Task: estimate the r²SCAN result for a (001)-oriented surface of lacunar spinel V4GeSe8 (5.0 Å thick film) (remark: doubtful).
Answer: work function 4.77 eV

Task: estimate the HSE result for a neutral O vacancy (site 1 of 4) in ZrVO4 (C2/m) (36-atom cell, from the pure elements).
Answer: defect formation energy 4.98 eV